{"compound": "Si dangling bond (backed by two Si and one Ge) with added Cl near the interface of HfO2/SiO2 on Si0.5Ge0.5(001) strained to Si", "system": "0.6 Å into the Si0.5Ge0.5 from interface 1, the upper (001) face of Si0.5Ge0.5 against SiO2", "method": "r²SCAN", "remark": "one site in one model; shallow levels aren't counted; a lower structure may be missing", "stable charge across the gap of Si0.5Ge0.5 [e]": 0.00}
{"compound": "regular Si-Si bond near the SiO2/relaxed Si0.5Ge0.5(001) interface", "system": "0.7 Å into the Si0.5Ge0.5 from interface 2", "method": "HISS", "remark": "one site in one model; shallow levels aren't counted", "stable charge across the gap of Si0.5Ge0.5 [e]": 0.00}